Simulation summary

When the complex formed by a Zn dopant on an Al site and a Ti dopant on an Al site in wurtzite aluminum nitride (#186) (charge -1, spin 1/2, about Cs symmetry, nucleus: Al with 4 N at 1.85 to 1.90 Å, 3.19 Å from the atom with the most spin, mean of 2 alike) is calculated with hybrid DFT (HSE06) (remark: the isotropic part lacks core polarization), the principal ²⁷Al hyperfine value (smallest in size) is 9.91 MHz, the principal ²⁷Al hyperfine value (middle in size) is 10.7 MHz and the principal ²⁷Al hyperfine value (largest in size) is 13.2 MHz.
We ran hybrid DFT (HSE06) on a Tc dopant on an Al site in α-aluminium oxide (#167) (charge +3, spin 1/2, about C1 symmetry, nucleus: Al with 6 O at 1.79 to 2.11 Å, 2.91 Å from the atom with the most spin) (remark: the isotropic part lacks core polarization) and found that its principal ²⁷Al hyperfine value (smallest in size) is 15.4 MHz, its principal ²⁷Al hyperfine value (middle in size) is 15.8 MHz and its principal ²⁷Al hyperfine value (largest in size) is 20.9 MHz.